Computed values

Y2TeSe (P4mm) by MACE-MPA-0 (machine-learned potential) -> formation energy per atom -1.5 eV atom⁻¹
Li$_{2}$Ba$_{2}$ZrSe$_{3}$S$_{2}$ (#12) by PET-OMat-S (machine-learned potential) -> formation energy per atom -1.6 eV atom⁻¹